Calculated properties

## YSc3In2N6 (P3m1), neutral Sc_In (site 1 of 2), supercell of 48 atoms
r2SCAN+D3(BJ) results
computed widest gap in the density of states around EF: 0.938 eV
computed ε(lowest unoccupied) − ε(highest occupied): 0.938 eV

## CdHg2ZnTe4 (P-42m), In substituting for Zn, 1 in 4
r2SCAN+D4 results
remark: doubtful
substitution energy E_sub: 0.5 eV

## Sn2SeTe (Pmc21)
DFT-r2SCAN results
average volume per atom: 31 Å³/atom

## Ba3HfZrO7 (Cmcm)
DFT-HSE06 results
computed bandgap energy: 4.9 eV

## K2MgZrSe3S (Pm)
DFT-HSE06 results
remark: doubtful: it includes the strain energy of another functional's geometry
mixing enthalpy with respect to P2/m K2MgZrS4 and P2/m K2MgZrSe4: 0.929 meV per atom

## Ga4AlN2As3 (R3m)
DFT-PBEsol results
remark: doubtful: it relaxed to a cell whose proportions differ from the given one's by over 8%
average DOS within approximately ±0.4 eV of the Fermi level: 0.087 states/eV per atom

## Ru3Co3Ni2Al4 (P2/m)
SevenNet-l3i5 (machine-learned potential) results
bulk modulus: 201 GPa

## AgInSn (F-43m)
PET-MAD-S 1.6 (machine-learned potential) results
aggregate compressional wave velocity VP: 3.136 km s⁻¹
S-wave velocity of the polycrystalline material: 1.208 km s⁻¹
θD from elastic constants: 140.2 K

## YFe2BSi (I4mm)
PET-OMat-S (machine-learned potential) results
c44: 107.4 GPa
polycrystalline Poisson's ratio ν (Hill average): 0.264
aggregate compressional wave velocity VP: 5.927 km s⁻¹
S-wave velocity of the polycrystalline material: 3.354 km s⁻¹
θD from elastic constants: 469.4 K

## Co4Ni (C2/m), (100) surface, 10.6 Å film
PBEsol+SOC results
work function φ: 4.6 eV

## RuFe2Al3 (P4/mmm), neutral Ru-on-Al antisite (8-fold site), 24-atom cell, from the pure elements
DFT-PBEsol results
remark: doubtful: it relaxed to a cell whose proportions differ from the given one's by over 8%
E_f: 1.2 eV

## Sr3Lu4O9 (R3), neutral Vac_Lu (site 4 of 4), supercell of 32 atoms
DFT-r2SCAN results
total spin magnetic moment of the cell: 3 μ_B
highest spin moment of any atom: 0.455 μ_B